Compound & Symmetry & Case & Functional & Remark & Result \\
\hline
AuCaSb & #186 & (10$\bar{1}$0) face, top layer AuSb, then 2 Ca & r2SCAN meta-GGA & - & tensile surface stress averaged over directions 0.1 N/m \\
dolomite (CaMgC$_{2}$O$_{6}$) & - & (01$\bar{1}$2) face, top layer C, then O, from the bulk band edges & r2SCAN meta-GGA & - & electron affinity 2.0 eV \\
GeAs2Te4 & R-3m & As vacancy & r²SCAN+rVV10 with HSE06 band edges & - & transition level above valence band (0/-1) 0.00 eV; transition level below conduction band (0/-1) 0.45 eV; transition level above valence band (-1/-2) 0.00 eV; transition level below conduction band (-1/-2) 0.44 eV; transition level above valence band (-2/-3) 0.01 eV; transition level below conduction band (-2/-3) 0.44 eV \\
Cs3HgBr5 & Pnma & (001) surface, ending in Br over Br and 2 Cs & r²SCAN+rVV10 & - & calculated gap at face 2.47 eV \\
CdTe & - & cadmium-site vacancy complexed with a phosphorus atom occupying a tellurium lattice site & HSE06 hybrid DFT & the host may rearrange around P_Te–v_Cd(+1); P_Te–v_Cd can rearrange into a lower defect; the host may rearrange around P_Te(+1) & binding energy (positive if they attract) (P_Te(+1) + v_Cd(0) → P_Te–v_Cd(+1)) 1.34 eV \\
Pt$_{3}$Rb$_{2}$S$_{4}$ & #69 & chlorine atom occupying a sulfur lattice site & HSE06 hybrid DFT & - & transition level above valence band (+1/0) 1.35 eV; transition level below conduction band (+1/0) 1.02 eV; transition level above valence band (0/-1) 1.61 eV; transition level below conduction band (0/-1) 0.76 eV \\
ZrO$_{2}$ & #29 & interstitial cobalt atom & r²SCAN with HSE06 band edges & further charges may be stable & transition level above valence band (+1/0) 3.81 eV; transition level below conduction band (+1/0) 1.68 eV; transition level above valence band (0/-1) 4.67 eV; transition level below conduction band (0/-1) 0.83 eV \\
Nb2NiRuSn2 & I-42d & Nb vacancy, in the growth that favours it most & r²SCAN with HSE06 band edges & - & formation energy with Fermi level at valence band top (charge -2) 3.67 eV; formation energy with Fermi level at valence band top (charge -3) 4.26 eV \\
Zr3CoNiPdAl3 & P-6 & (11-21) surface, ending in CoPd over Zr and, on the other side, ending in NiAl over Zr & r2SCAN meta-GGA & - & mean surface energy 1.90 J/m²; mean tensile surface stress averaged over directions 1.8 N/m \\
Pa$_{2}$Pb$_{3}$Se$_{8}$ & #12 & neutral selenium-site vacancy, 4i site at (0.36, 0, 0.27), Se-rich conditions & r²SCAN+rVV10 & - & unrelaxed formation energy 2.66 eV; change of net moment 2 μB \\
La2MgVO6 & R-3 & (0001) surface, ending in half a plane of Mg over LaO3, from the bulk band edges & r²SCAN+U & - & ionization energy 3.0 eV \\
Al$_{0.754}$Ga$_{0.246}$P & #216 & random-alloy phase & HSE06 hybrid DFT & - & calculated band gap 2.3 eV \\
Na14Cd2O9 & P-3 & interstitial Na & DD-RSH-CAM & - & transition level above valence band (+1/0) 4.77 eV; transition level below conduction band (+1/0) 0.09 eV \\
SnSrBa$_{2}$O & #74 & (121) face, top layer Ba (out of BaSr), then Sr (out of BaSr) and Ba$_{2}$Sn$_{2}$O$_{2}$ & r²SCAN+rVV10 & - & tensile surface stress averaged over directions 0.1 N/m \\
HgK$_{4}$As$_{2}$ & #166 & (10$\bar{1}$4) face, top layer K, then As, from the bulk band edges & r²SCAN+rVV10 & - & ionization energy 2.8 eV \\
PrAg2Ge2 & I4/mmm & neutral Pr vacancy, Pr-rich & r2SCAN meta-GGA & - & formation energy 4.1 eV \\